DFT results

LiTlO (space group R-3m) by rev-vdW-DF2 => mass density 8.01 g cm⁻³, energy above the convex hull of competing phases 15 meV atom⁻¹
AgHgSBr (space group Pmma) by HSE => calculated energy band gap 2.42 eV
NaCu3O2 (space group Ibam) by r²SCAN => atomic volume 12.7 A^3/atom
RbMo3S3 (space group P6_3/m) by r²SCAN => atomic volume 22.6 A^3/atom